Calculated properties

Compound  Space group  System  Functional  Remark  Result
CsPt(SO4)2  P-1  -  DFT-r2SCAN  -  mean phonon frequency (Cs) 59 cm-1; mean phonon frequency (Pt) 147 cm-1; mean phonon frequency (S) 643 cm-1; mean phonon frequency (O) 510 cm-1
K4Al3Si3O12  P-43n  -  DFT-r2SCAN  -  net magnetic moment 0.00 μB per atom
Ba2LaSnS5  Cmc21  holes  HSE06 with spin–orbit coupling  -  Seebeck coefficient at 900 K (doping 1e+21 per cm³) -5 μV/K
YIrPtSi2  P4/nmm  193Ir Mössbauer spectrum  DFT-r2SCAN  -  quadrupole splitting (Ir) 0.36 mm/s; field gradient Vzz (Ir) 2.31 ×10²¹ V/m²; field gradient's asymmetry (Ir) 0.00
tavorite LiFe(SO4)F  P-1  at 300 K  r²SCAN+U  -  four phonon percent of heat carrying phonons scattering 14; tunnelling percent of conductivity 19
RuIn3  P42/mnm  C substituting for In (C_In), 4c site (0, 0.5, 0)  DD-RSH-CAM  -  transition level above valence band (+1/0) 0.19 eV; transition level below conduction band (+1/0) 0.19 eV
Mn0.5Zn0.5S  F-43m  random alloy  DFT-HSE06  -  theoretical band gap 3.38 eV
Zr4Co3Rh  Pm  -  r²SCAN with spin–orbit coupling  -  orbital moments (spins along [−0.88 0 1], Rh) 0.005 μB; orbital moments (spins along [1 0 0.64], Rh) 0.003 μB
La2MnIr4Ge3  P-4m2  -  DFT-r2SCAN  -  field gradient Vzz (La) 3.21 ×10²¹ V/m²
FrCuMnF6  P-1  -  r²SCAN+U  -  nearest neighbours (Mn–F) 1.84 Å; nearest neighbours (Cu–F) 1.87 Å; nearest neighbours (Fr–F) 3.16 Å
KHgZnF6  P-31c  -  DFT-r2SCAN  -  quadrupole coupling size (Hg) 87.6 MHz; highest NQR line (Hg) 43.8 MHz
uranyl chloride  Pnma  T/K = 300  DFT-r2SCAN  -  median lifetime (heat carriers along the best direction) 6.8 ps
Cu2Al2TeSe3  C2  -  DFT-r2SCAN  -  refractive indices for light polarised (at θ = 64° from z and φ = 180° from x) 2.725; refractive indices for light polarised (at θ = 26° from z and φ = 0° from x) 2.728
double perovskite strontium aluminum tantalate  -  T/K = 600  DFT-r2SCAN  -  four phonon percent of heat carrying phonons scattering 24; tunnelling percent of conductivity 21
Sr2TcO3N  Cmcm  -  r²SCAN shifted to the HSE06 gap  -  direct absorption at 589 nm 16 per μm
Ag2AuSbSe4  I-4  197Au Mössbauer spectrum  r²SCAN+rVV10  -  quadrupole splitting (Au) -0.38 mm/s; field gradient Vzz (Au) -3.58 ×10²¹ V/m²; field gradient's asymmetry (Au) 0.00
Ba2PtInO6  Fm-3m  -  DFT-r2SCAN  -  Curie temperature 140 K; spin wave stiffness 405 meV Å²; exchange stiffness 1.2 pJ/m
orthorhombic perovskite CaOsO3  -  -  DFT-r2SCAN  -  field gradient Vzz (Os) -10.8 ×10²¹ V/m²; field gradient's asymmetry (Os) 0.62
CuInZrS3  Cmcm  -  r²SCAN with spin–orbit coupling  The undoped crystal's own electrons and holes change the coefficient by 10 μV/K or more up to 10¹⁸ per cm³ at 600 K and up to 10¹⁹ at 900 K, and the second set's often at heavier doping and lower temperature too. Those values hang on the gap, and on giving electrons and holes the same relaxation time. r2SCAN usually makes a gap too narrow. HSE06 gives these bands a gap of 1.14 eV  undoped Seebeck coefficient with scattering by density of states (300 K) 701 μV/K
MnPd5P  P4/mmm  -  r²SCAN with spin–orbit coupling  -  magnetic anisotropy energy -0.061 meV per magnetic atom
LuBiO3  C2/c  Sn substituting for Bi (Sn_Bi), at the chemical potential limit most favorable to the defect  r²SCAN with HSE06 band edges  -  formation energy with Fermi level at valence band top (charge +1) -0.63 eV
V2MoMnB4  Pmm2  -  r²SCAN with spin–orbit coupling  -  orbital moments (spins along a, Mn) 0.016 μB; orbital moments (spins along c, Mn) 0.010 μB
MgSiO3  Pbca  holes  DFT-HSE06  The holes are so heavy that they may hop rather than move in bands, which the calculation assumes  Seebeck coefficient at 600 K (doping 1e+18 per cm³) 773 μV/K; Seebeck coefficient at 600 K (doping 1e+19 per cm³) 574 μV/K; Seebeck coefficient at 600 K (doping 1e+20 per cm³) 376 μV/K; Seebeck coefficient at 600 K (doping 1e+21 per cm³) 175 μV/K
Ni8GaB2  C2/m  -  DFT-r2SCAN  -  shear modulus 57.1 GPa; Young's modulus 158 GPa; Poisson ratio 0.38; universal anisotropy index 4.4
zinc-blende InP  F-43m  O on P's site  DFT-HSE06  -  zero phonon line (hole capture at charge 0) 1.08 eV; relaxation energy (hole capture at charge 0) 0.16 eV; mean phonon energy (hole capture at charge 0) 26 meV; emission peak if radiative (hole capture at charge 0) 0.92 eV; emission width at 300 K (hole capture at charge 0) 0.22 eV
TiSnO3  P21/m  V on Ti's site, in the growth that favours it most  r²SCAN+rVV10 with HSE06 band edges  further charges may be stable  formation energy with Fermi level in mid gap 0.18 eV
barium monoferrite  Cmc21  -  DFT-r2SCAN  -  magnon bandwidth 170 meV; fastest magnon speed 49 km/s; slowest magnon speed 36 km/s
Ni2RhPtGe2  P4mm  -  DFT-r2SCAN  -  field gradient Vzz (Pt) -15.5 ×10²¹ V/m²; field gradient's asymmetry (Pt) 0.00
HgBeTe2  P-4m2  -  r²SCAN+rVV10  -  field gradient's asymmetry (Te) 0.54
Ag2CrO2(PO4)  C2/m  -  r²SCAN+U shifted to the HSE06 gap  -  direct absorption at 589 nm 9.5 per μm
CsNaTiO3  Cmcm  Al substituting for Ti (Al_Ti)  r²SCAN with HSE06 band edges  -  transition level above valence band (+1/0) 0.85 eV
amorphous As14Te86 (at.%)  -  -  r²SCAN+rVV10  -  density 5.522 g/cm³; mean bond length 2.752 Å